* MnNbCl6 [R3]: r²SCAN+U+rVV10 theoretical min. direct gap 0.51 eV
* La2SbS5Br [Pnma, orthorhombic]: HSE06 theoretical min. direct gap 2.07 eV
* SrMg2Bi2 [P-3m1]: PBE theoretical min. direct gap 0.43 eV
* KBF4 [I-4, tetragonal]: PBE magnetic moment per atom 0.00 μB per atom